Task: estimate the r²SCAN result for an In atom (bonded to 5 O; 3.83 Å from the defect) at interstitial H (charge -1; as H on metal; nearest metals In at 1.9 Å, In at 2.0 Å, Zn at 2.7 Å, Ga at 2.9 Å and In at 3.4 Å) in amorphous indium gallium zinc oxide with an atomic ratio of In:Ga:Zn = 3:1:1 (remark: not checked against measurements; a learned potential made the glass; usually not the lowest form at this charge; without the cell's charged background, about 0.2 eV higher per unit of positive charge; with the core hole its sign may differ).
Answer: initial-state In 1s binding-energy shift (relative to its element's mean in the defect-free film) -0.35 eV and initial-state In 1s binding-energy shift (relative to the same atom without the defect) -0.16 eV

Task: estimate the r²SCAN result for an In atom (bonded to 4 O; to 5 O without the defect; 2.41 Å from the defect) at an O vacancy holding two H (charge +2; as one H on metal and a hydroxyl; the missing O was bonded to 2 In and 1 Ga; nearest metals Ga at 1.9 Å, In at 2.3 Å, In at 2.4 Å, In at 3.4 Å and Ga at 3.5 Å) in amorphous InGaO_x (In/Ga = 1/2) (remark: not checked against measurements; a learned potential made the glass; includes a lasting rearrangement of the glass; without the cell's charged background, about 0.2 eV higher per unit of positive charge; with the core hole its sign may differ).
Answer: initial-state In 1s binding-energy shift (relative to its element's mean in the defect-free film) 0.72 eV and initial-state In 1s binding-energy shift (relative to the same atom without the defect) 0.73 eV

Task: estimate the r²SCAN result for an In atom (bonded to 6 O; 3.48 Å from the defect) at interstitial H (charge -1; as H on metal; nearest metals Zn at 1.7 Å, Zn at 1.8 Å, Zn at 2.9 Å, Zn at 2.9 Å and In at 3.1 Å) in amorphous indium gallium zinc oxide with an atomic ratio of In:Ga:Zn = 5:1:6 (remark: not checked against measurements; a learned potential made the glass; usually not the lowest form at this charge; without the cell's charged background, about 0.2 eV higher per unit of positive charge; with the core hole its sign may differ).
Answer: initial-state In 1s binding-energy shift (relative to its element's mean in the defect-free film) -0.22 eV and initial-state In 1s binding-energy shift (relative to the same atom without the defect) -0.01 eV

Q: What does r²SCAN give for an In atom (bonded to 6 O; 2.89 Å from the defect) at interstitial H (charge -1; as a hydroxyl; nearest metals In at 2.4 Å, In at 2.5 Å, In at 2.5 Å, In at 2.9 Å and Ga at 3.2 Å) in amorphous In-Ga oxide (In:Ga = 2:1) (remark: not checked against measurements; a learned potential made the glass; it may ionize in a larger cell; metals trap two of the electrons, and in HSE06 such forms are almost never as stable as charge +1; includes a lasting rearrangement of the glass; without the cell's charged background, about 0.2 eV higher per unit of positive charge; with the core hole its sign may differ)?
A: The initial-state In 1s binding-energy shift (relative to its element's mean in the defect-free film) is 0.39 eV and the initial-state In 1s binding-energy shift (relative to the same atom without the defect) is -0.18 eV.

Task: estimate the r²SCAN result for an In atom (bonded to 6 O; 3.65 Å from the defect) at an O vacancy holding one H (charge +1; as H on metal; the missing O was bonded to 1 In, 1 Ga and 1 Zn; nearest metals Ga at 1.7 Å, In at 2.0 Å, Zn at 3.2 Å, Ga at 3.2 Å and In at 3.7 Å) in amorphous indium gallium zinc oxide with an atomic ratio of In:Ga:Zn = 3:2:1 (remark: not checked against measurements; a learned potential made the glass; includes a lasting rearrangement of the glass; without the cell's charged background, about 0.2 eV higher per unit of positive charge; with the core hole its sign may differ).
Answer: initial-state In 1s binding-energy shift (relative to its element's mean in the defect-free film) 0.04 eV and initial-state In 1s binding-energy shift (relative to the same atom without the defect) -0.04 eV

Q: What does r²SCAN give for an In atom (bonded to 5 O; to 4 O without the defect; 3.89 Å from the defect) at an O vacancy (charge +2; the missing O was bonded to 2 In, 1 Ga and 1 Zn; nearest metals Ga at 1.6 Å, Zn at 2.1 Å, In at 2.6 Å, In at 2.8 Å and Zn at 3.4 Å) in amorphous indium gallium zinc oxide with an atomic ratio of In:Ga:Zn = 2:1:2 (remark: not checked against measurements; a learned potential made the glass; without the cell's charged background, about 0.2 eV higher per unit of positive charge; with the core hole its sign may differ)?
A: The initial-state In 1s binding-energy shift (relative to its element's mean in the defect-free film) is 0.19 eV and the initial-state In 1s binding-energy shift (relative to the same atom without the defect) is 0.09 eV.

Task: estimate the r²SCAN result for an In atom (bonded to 5 O; to 6 O without the defect; 2.15 Å from the defect) at an O vacancy (charge 0; the missing O was bonded to 1 In, 1 Ga and 1 Zn; nearest metals Ga at 1.4 Å, Zn at 1.6 Å, In at 2.1 Å, Zn at 3.3 Å and Zn at 3.4 Å) in amorphous indium gallium zinc oxide with an atomic ratio of In:Ga:Zn = 5:1:3 (remark: not checked against measurements; a learned potential made the glass; with the core hole its sign may differ).
Answer: initial-state In 1s binding-energy shift (relative to its element's mean in the defect-free film) 0.06 eV and initial-state In 1s binding-energy shift (relative to the same atom without the defect) 0.50 eV

Task: estimate the r²SCAN result for an In atom (bonded to 6 O; 3.80 Å from the defect) at interstitial H (charge -1; as H on metal; nearest metals In at 1.8 Å, In at 1.9 Å, Zn at 2.6 Å, In at 3.2 Å and Zn at 3.5 Å) in amorphous InZnO_x (In/Zn = 2/1) (remark: not checked against measurements; a learned potential made the glass; usually not the lowest form at this charge; without the cell's charged background, about 0.2 eV higher per unit of positive charge; with the core hole its sign may differ).
Answer: initial-state In 1s binding-energy shift (relative to its element's mean in the defect-free film) -0.05 eV and initial-state In 1s binding-energy shift (relative to the same atom without the defect) 0.12 eV